Simulation summary

crystal & system & theory & remark & electron affinity (from the bulk band edge, mean of both faces) [eV] \\
\hline
freestanding ZrO2 membrane with (111) faces and 3 cation layers, derived from the monoclinic P21/c polymorph & each surface carrying 4 added H2O per 49 Å² & one-shot HSE06 on r2SCAN+rVV10 orbitals and geometries & not checked against measurements; sensitive to the arrangement of H; the k-mesh can miss a band edge & 1.79 \\